Simulation summary

1. junction between ZnSe and Si₀.₀₃₁₂₅Ge₀.₉₀₆₂₅Sn₀.₀₆₂₅, pseudomorphic on Ge(110): HSE06 with spin–orbit coupling VBO (first layer − the second layer) -1.649 eV, theoretical band gap of the first layer 2.319 eV, theoretical band gap of the second layer 0.537 eV
2. tetragonal ZnSiAs₂(110)/trigonal CaI₂(0001) junction: r2SCAN+rVV10 W_sep 0.19 J/m^2, closest atomic contact across the interface 3.77 Å, interfacial dipole 0.18 eV
3. cubic Fe(111)/hexagonal YSi₂(112̄0) junction: r2SCAN+rVV10 W_sep 3.70 J/m^2, closest atomic contact across the interface 2.31 Å, contact potential difference Φ(film) − Φ(substrate) 0.08 eV
4. I4/mcm Fe2B(101) on C2/m Ni3Sn4(100): r2SCAN+rVV10 closest atomic contact across the interface 1.93 Å, contact potential difference Φ(film) − Φ(substrate) -0.12 eV
5. tetragonal Zr₃GeO₈(001)/fcc Ni(100) junction: r2SCAN+rVV10 (remark: this method missed its lab check) film k-value (static, out-of-plane) 15.7
6. tetragonal Pd₄Se(110)/cubic PoO₂(110): r2SCAN+rVV10 with HSE06 band edges (remark: this method failed a lab check: a barrier's change between two metals on one substrate) hole injection barrier 1.85 eV
7. bilayer with WSeS on top of W₀.₂₅Mo₀.₇₅Te₂: r2SCAN+rVV10 with HSE06 band edges (remark: this method failed a lab check: barrier for holes) VBO (bottom layer − the top layer) 0.847 eV
8. ZnSe(001)–Sc₂Pt interface: r2SCAN with HSE06 band edges (remark: this method failed its lab check) electron injection barrier 0.80 eV, hole injection barrier 1.49 eV